Computed values

With DD-r²SCAN, we obtain for a V(Hf) center in monoclinic HfO2 (μ_tot(q = +1) = 1 μB, μ_tot(q = 0) = 0 μB) (remark: the same atoms are lower as another defect; such values missed their lab check) a vertical emission energy for radiative capture of an electron by the defect in charge state +1 of 3.82 eV and a vertical photoionisation energy for electron release from charge state 0 of 6.52 eV.